DFT results

GGA-PBEsol run on CaLaPd2As2 (P-3m1), -2.25% biaxial strain in the (0001) plane finished: DOS near E_F (about ±0.2 eV) = 0.241 states/eV per atom, energy relative to the unstrained structure = 17.97 meV/atom, average in-plane normal stress (+ tensile, − compressive) = -6.255 GPa
LAK run on PtCo2CuAl4 (R-3m) finished: DOS near E_F (about ±0.2 eV) = 0.271 states/eV per atom
r²SCAN run on titanium vanadium oxide TiVO4 (No. 119), with the lattice vectors of TiNbO4 finished: DOS near E_F (about ±0.2 eV) = 0.619 states/eV per atom, spin polarization P close to the Fermi level = 100 %, maximum site-projected spin moment = 1.095 Bohr magnetons
GGA-PBEsol run on intermetallic Ru3Zn2Sn (No. 164) finished: DOS near E_F (about ±0.2 eV) = 1.268 states/eV per atom